bare Si(100), with buckled dimers (p(2×2)) versus dried amorphous SiO2, with strained, exposed Si and 1.4 free OH per nm², initial uptake of PCl3 with no inhibitor, partial pressure of the precursor: 10 Pa
functional: transition-state theory on rev-vdW-DF2//r²SCAN+rVV10 (no better than guessing on published processes)
remark: this method missed its lab check on sticking probabilities; first steps on ideal surfaces, not a film's selectivity; one patch of a glass that a learned potential made; the limits are for a further step that takes 1 s or no time; the slab has a lower form; this approach missed its lab check on selectivity; uptake on bare Si may be too high
log10[r_uptake(bare Si)/r_uptake(dried SiO2)] at 400 °C (lower bound): 5.2
log10[r_uptake(bare Si)/r_uptake(dried SiO2)] at 500 °C (lower bound): 5.1
log10[r_uptake(bare Si)/r_uptake(dried SiO2)] at 600 °C (lower bound): 4.7
upper bound on log10 of the uptake rate ratio of bare Si to dried SiO2 at 400 °C: 8.0
upper bound on log10 of the uptake rate ratio of bare Si to dried SiO2 at 500 °C: 9.2
upper bound on log10 of the uptake rate ratio of bare Si to dried SiO2 at 600 °C: 9.1